First-principles data

In4P3As (P3m1) | hybrid DFT (HSE06) | calculated widest band gap in the vicinity of the Fermi level: 1.085 eV | calculated highest occupied to lowest unoccupied eigenvalue gap: 1.085 eV
Ti₂Si₅C₇ (#160), N-on-C substitution (N_C) (site 6 of 7), doped with 14.3% nitrogen | PBE0 (remark: doubtful: the moment doesn't fit the electron count, so bands are partly filled on this k-mesh) | calculated widest band gap in the vicinity of the Fermi level: 0.463 eV | calculated highest occupied to lowest unoccupied eigenvalue gap: 0.000 eV | net magnetic moment of the simulation cell (spin only): 0.625 μ_B | highest spin moment of any atom: 0.558 μ_B
Cs₂MnSe₂ (#72), neutral missing Mn atom (v_Mn), calculated in a cell of 30 atoms | HSEsol (remark: not the ground state) | calculated widest band gap in the vicinity of the Fermi level: 2.088 eV | calculated highest occupied to lowest unoccupied eigenvalue gap: 0.363 eV | net magnetic moment of the simulation cell (spin only): 23 μ_B | highest spin moment of any atom: 4.502 μ_B
NiAl2O4 (Imma), neutral O vacancy (next to 2 Al and 2 Ni), 28-atom cell | hybrid DFT (HSE06) | calculated widest band gap in the vicinity of the Fermi level: 2.141 eV | calculated highest occupied to lowest unoccupied eigenvalue gap: 2.141 eV | net magnetic moment of the simulation cell (spin only): 7.999 μ_B | highest spin moment of any atom: 1.689 μ_B [experiment: undoped NiAl2O4 (spinel, Fd-3m): optical gap 3.34 eV (ceramic, 298 K, direct-transition plot, UV-Vis absorption)]
WMo2S5Te (P3m1) | GFN1-xTB (tight binding) (remark: doubtful: it relaxed to a cell whose proportions differ from the given one's by over 8%) | calculated widest band gap in the vicinity of the Fermi level: 0.367 eV | calculated highest occupied to lowest unoccupied eigenvalue gap: 0.367 eV
In₂AlAs₃ (#6) | DFT (r2SCAN) | calculated widest band gap in the vicinity of the Fermi level: 0.757 eV | calculated highest occupied to lowest unoccupied eigenvalue gap: 0.757 eV
spinel Mg₂SiO₄ | r²SCANh | calculated widest band gap in the vicinity of the Fermi level: 6.888 eV | calculated highest occupied to lowest unoccupied eigenvalue gap: 6.888 eV [experiment: Mg2SiO4 (forsterite, olivine, Pnma): band gap 8.8 eV (approximate)]
CdZn₅S₅Se (#8), neutral Se antisite on the S site (Se_S) (site 1 of 5), calculated in a cell of 36 atoms | DFT (PBEsol) | calculated widest band gap in the vicinity of the Fermi level: 1.339 eV | calculated highest occupied to lowest unoccupied eigenvalue gap: 1.339 eV